| Crystal | Case | Functional | WF [eV] |
|---|---|---|---|
| B19 MoRh | (0 0 1) surface, 9.6 Å thick film | r2SCAN | 4.84 |